Computed values

* Tl(0001)/TiO2(100) (P42/mnm) junction: r2SCAN+rVV10 closest atomic contact across the interface 2.55 angstrom, interface dipole Δ -1.79 eV